At the DFT-r2SCAN level, Pt₂RaS₄ (P2₁/m) shows an E_hull of 0.0 meV/atom, a cohesive energy of the solid of 4.55 eV/atom, a theoretical density of 7.57 g/cm^3 and a formation energy per atom including spin-orbit coupling of -1.006 eV/atom.